Computed values

r2SCAN+rVV10 run on monoclinic Ag₂ZnSnTe₃S (Cm) finished: volume = 29.1 Å³/atom
r2SCAN run on Na6WP4 (P63mc), at 600 K finished: lattice thermal conductivity = 1.1 W/(m K), isotopically pure lattice thermal conductivity = 1.1 W/(m K), lattice thermal conductivity in 100 nm grains = 0.91 W/(m K), lattice thermal diffusivity = 0.61 mm²/s, isochoric heat capacity = 1.74 MJ/(m³ K), heat capacity weighted anharmonic linewidth percent of frequency = 5.3
r2SCAN run on orthorhombic Ho₃GaO₆ (Cmc2₁) finished: nearest neighbours (Ga–O) = 1.83 Å, nearest neighbours (Ho–O) = 2.18 Å
r2SCAN+rVV10 run on orthorhombic CrSBr (Pmmn), T = 300 K finished: lattice thermal conductivity within one 100 nm grain (a) = 13 W/(m K), lattice thermal conductivity within one 100 nm grain (b) = 7.2 W/(m K), lattice thermal conductivity within one 100 nm grain (c) = 0.66 W/(m K)
r2SCAN run on orthorhombic HoWB₄ (Pbam) finished: rms displacement along one axis at 0 K (Ho) = 0.028 Å, rms displacement along one axis at 0 K (W) = 0.024 Å, rms displacement along one axis at 0 K (B) = 0.052 Å
r2SCAN+U run on cubic Y₂Ni₂O₇ (Fd3̄m) finished: electronic permittivity = 10.5, ionic permittivity = 8.75, refractive index = 3.25, birefringence = 0.000, reflectance below the gap = 0.280, electronic polarisability = 21.4 Å³ per formula unit
r2SCAN+U run on tetragonal LiMnVF₆ (P4₂nm) finished: isochoric specific heat at 298 K = 0.833 J/(g K)
r2SCAN + spin-orbit coupling run on rhombohedral LaY₃(BO₃)₄ (R32), electron transport (remark: The electrons are so heavy that they may hop rather than move in bands, which the calculation assumes) finished: Seebeck coefficient at 300 K (doping 1e+18 per cm³) = -753 μV/K, Seebeck coefficient at 300 K (doping 1e+19 per cm³) = -554 μV/K, Seebeck coefficient at 300 K (doping 1e+20 per cm³) = -356 μV/K, Seebeck coefficient at 300 K (doping 1e+21 per cm³) = -155 μV/K